Calculated properties

Crystal & Symmetry & Case & Functional & Remark & Highest optical phonon frequency at Γ [cm-1] \\
\hline
tetragonal GeGaInSe₄ & I4̄m2 & - & MACE-MPA-0 (machine-learned potential) & without LO-TO splitting & 214 \\
trigonal Cd₃SeTe₂ & P3m1 & -3.6% [0001] uniaxial strain, lateral dimensions fixed & DFT-LDA & without LO-TO splitting & 197 \\
cubic CTiO₄ & F4̄3m & - & GGA-PBE & without LO-TO splitting & 1130 \\
trigonal ordered Cd₀.₅Hg₀.₅S & P3m1 & (0001) biaxial strain, ε = +0.75% & DFT-LDA & without LO-TO splitting & 306 \\
hexagonal PbHgSeTe & P6₃mc & - & PET-OMAD-S+D3(BJ) (machine-learned potential) & without LO-TO splitting & 165 \\
thallium bromide & - & 2D sheet & DFT-LDA & without LO-TO splitting & 120 \\
tetragonal Pb₂TiSnO₆ & P4/mmm & - & GGA-PBE & without LO-TO splitting & 740 \\
tetragonal Zn₄P₂S & P4/mmm & - & MACE-MPA-0 (machine-learned potential) & without LO-TO splitting & 253 \\
hexagonal PtSb & P6₃/mmc & cell parameters taken from PtBi & MACE-MPA-0 (machine-learned potential) & without LO-TO splitting & 142 \\
alpha-MoB2 & P6/mmm & -3% biaxial strain in the (0001) plane & BLYP & without LO-TO splitting & 904 \\
orthorhombic ScPb₂BiO₆ & Amm2 & - & GGA-PBEsol & without LO-TO splitting & 638 \\
trigonal ordered Cd₀.₅Hg₀.₅S₀.₇₅Te₀.₂₅ & P3m1 & - & PBE+D3 & without LO-TO splitting & 281 \\
wurtzite aluminum phosphide & - & - & GGA-PBE & without LO-TO splitting & 431 \\
Rb2BiPb3 & R-3m & - & revPBE & without LO-TO splitting & 78 \\
tetragonal SmB₅P & P4mm & - & SevenNet-0 (machine-learned potential) & without LO-TO splitting & 1272 \\
CaBaH4 & P-6m2 & - & PET-MAD-S 1.6 (machine-learned potential) & without LO-TO splitting & 1203 \\